With DFT-r2SCAN, we obtain for PrCo3Cu2 [P6/mmm] (remark: 4f moments left out) a net magnetic moment of 0.00 μB/atom. Calculations on Pb₄Ba₃Ge₂(10-13) [P-3m1, no. 164] with DFT-r2SCAN yield a work function of 3.35 eV. Calculations on ZrSc₂CoO₆ [Ibca, no. 73] with r²SCAN+U yield a formation energy of -3.35 eV/atom. With DFT-r2SCAN, we obtain for Pd₅VS [P4/mmm, no. 123] a largest atomic moment of 1.86 μB, a magnetisation of 0.00 T, a size of the spin polarisation at Fermi level of 0.00 % and a lead of parallel spins over the best other order of -18 meV per magnetic atom.